Computed values

[r2SCAN] SrAgVO4 (P2_1/m, monoclinic), Ag-site Zn (Zn_{Ag}), 1 in every 4 substituted (remark: doubtful: it relaxed to a cell whose proportions differ from the given one's by over 8%): substitution energy = -0.40 eV
[PBEsol] Hf2InC (R3m, rhombohedral), Hf-site Zr (ZrHf) (site 1 of 2), 1 in every 14 substituted: substitution energy = -0.02 eV
[HSE06] Ca2In8Sn (Cmmm, orthorhombic), Ca-site Hf (HfCa), 1 in every 6 substituted: substitution energy = 1.13 eV
[r2SCAN] NiAu7 (Fm-3m), Pd substituting for Au (next to 10 Au and 2 Ni), 1 in 28: substitution energy = -0.33 eV